Simulation summary

According to r2SCAN, NiIr in R-3m has a d_NN(Ni–Ni) of 2.47 Å and a distance between the nearest nickel and iridium atoms of 2.58 Å.
According to r²SCAN+rVV10, trigonal HgAs2 in P-3m1, no. 164 has a d_NN(As–As) of 2.47 Å and a d_NN(Hg–Hg) of 3.55 Å.
At the r2SCAN level, MgAg4Sb2 in R-3m shows a distance between the nearest silver and antimony atoms of 2.86 Å, a d_NN(Ag–Ag) of 2.87 Å and a distance between the nearest magnesium and antimony atoms of 3.10 Å.
According to r²SCAN+U, inverse trirutile Cr2WO6 in P42/mnm has a distance between the nearest tungsten and oxygen atoms of 1.91 Å and a distance between the nearest chromium and oxygen atoms of 1.96 Å.